[r2SCAN] amorphous InZnO_x (In/Zn = 2/1), O atom (bonded to 4 In; 3.91 Å from the defect) at an O vacancy (charge +2; the missing O was bonded to 3 In; nearest metals In at 2.3 Å, In at 2.3 Å, In at 2.4 Å, Zn at 3.1 Å and In at 3.6 Å) (remark: not checked against measurements; a learned potential made the glass; without the cell's charged background, about 0.2 eV higher per unit of positive charge; with the core hole its sign may differ): ΔEB(O 1s, initial state) with respect to the pristine-film O average = -0.02 eV, ΔEB(O 1s, initial state) with respect to the same site in the defect-free cell = 0.19 eV
[r2SCAN] amorphous indium gallium zinc oxide with an atomic ratio of In:Ga:Zn = 10:1:1, O atom (bonded to 4 In; 2.99 Å from the defect) at interstitial H (charge -1; as H on metal; nearest metals Zn at 1.8 Å, In at 1.9 Å, In at 2.9 Å, In at 3.3 Å and In at 3.4 Å) (remark: not checked against measurements; a learned potential made the glass; the structure isn't a minimum in HSE06; usually not the lowest form at this charge; without the cell's charged background, about 0.2 eV higher per unit of positive charge; with the core hole its sign may differ): ΔEB(O 1s, initial state) with respect to the pristine-film O average = -0.01 eV, ΔEB(O 1s, initial state) with respect to the same site in the defect-free cell = 0.12 eV
[r2SCAN] amorphous InGaO_x (In/Ga = 2/1), O atom (bonded to 2 In and 2 Ga; 2.55 Å from the defect) at an O vacancy holding one H (charge -1; as H on metal; the missing O was bonded to 2 In and 1 Ga; nearest metals Ga at 1.9 Å, In at 2.1 Å, In at 2.3 Å, In at 3.2 Å and Ga at 3.3 Å) (remark: not checked against measurements; a learned potential made the glass; metals trap two of the electrons, and in HSE06 such forms are almost never as stable as charge +1; without the cell's charged background, about 0.2 eV higher per unit of positive charge; with the core hole its sign may differ): ΔEB(O 1s, initial state) with respect to the pristine-film O average = 0.06 eV, ΔEB(O 1s, initial state) with respect to the same site in the defect-free cell = -0.34 eV
[r2SCAN] amorphous GaZnO_x (Ga/Zn = 2/1), O atom (neighbours Ga at 1.89 Å (which has 3 O), Ga at 1.89 Å (4 O), Zn at 1.95 Å (4 O); 3.06 Å from the defect) at an O vacancy (charge 0; the missing O was bonded to 3 Ga; nearest metals Ga at 1.3 Å, Ga at 1.8 Å, Ga at 2.9 Å, Zn at 3.4 Å and Ga at 3.5 Å) (remark: not checked against measurements; a learned potential made the glass; includes a lasting rearrangement of the glass; with the core hole its sign may differ): ΔEB(O 1s, initial state) with respect to the pristine-film O average = -0.31 eV, ΔEB(O 1s, initial state) with respect to the same site in the defect-free cell = -0.64 eV
[r2SCAN] amorphous indium gallium zinc oxide with an atomic ratio of In:Ga:Zn = 3:1:2, O atom (bonded to 3 In; 3.86 Å from the defect) at interstitial H (charge +1; as a hydroxyl; nearest metals In at 2.4 Å, In at 2.4 Å, Ga at 2.4 Å, Zn at 2.6 Å and Zn at 3.2 Å) (remark: not checked against measurements; a learned potential made the glass; without the cell's charged background, about 0.2 eV higher per unit of positive charge; with the core hole its sign may differ): ΔEB(O 1s, initial state) with respect to the pristine-film O average = -0.46 eV, ΔEB(O 1s, initial state) with respect to the same site in the defect-free cell = 0.25 eV
[r2SCAN] amorphous Ga-Zn oxide (Ga:Zn = 5:1), O atom (bonded to 3 Ga; 3.73 Å from the defect) at interstitial H (charge +1; as a hydroxyl; nearest metals Ga at 2.4 Å, Zn at 2.5 Å, Zn at 2.5 Å, Ga at 2.6 Å and Ga at 2.8 Å) (remark: not checked against measurements; a learned potential made the glass; without the cell's charged background, about 0.2 eV higher per unit of positive charge; with the core hole its sign may differ): ΔEB(O 1s, initial state) with respect to the pristine-film O average = -0.21 eV, ΔEB(O 1s, initial state) with respect to the same site in the defect-free cell = 0.18 eV
[r2SCAN] amorphous In-Ga-Zn oxide (In:Ga:Zn = 1:4:1), O atom (bonded to 3 Ga; 3.48 Å from the defect) at an O vacancy holding two H (charge 0; as two H on metals; the missing O was bonded to 2 Ga and 1 Zn; nearest metals Ga at 1.8 Å, Ga at 2.4 Å, Zn at 2.6 Å, Ga at 3.0 Å and Ga at 3.6 Å) (remark: not checked against measurements; a learned potential made the glass; includes a lasting rearrangement of the glass; with the core hole its sign may differ): ΔEB(O 1s, initial state) with respect to the pristine-film O average = 0.10 eV, ΔEB(O 1s, initial state) with respect to the same site in the defect-free cell = 0.34 eV
[r2SCAN] amorphous GaZnO_x (Ga/Zn = 1/1), O atom (bonded to 2 Ga and 1 Zn; 2.75 Å from the defect) at interstitial H (charge +1; as a hydroxyl; nearest metals Zn at 2.3 Å, Ga at 2.6 Å, Ga at 2.6 Å, Zn at 2.6 Å and Zn at 2.7 Å) (remark: not checked against measurements; a learned potential made the glass; without the cell's charged background, about 0.2 eV higher per unit of positive charge; with the core hole its sign may differ): ΔEB(O 1s, initial state) with respect to the pristine-film O average = -0.35 eV, ΔEB(O 1s, initial state) with respect to the same site in the defect-free cell = 0.17 eV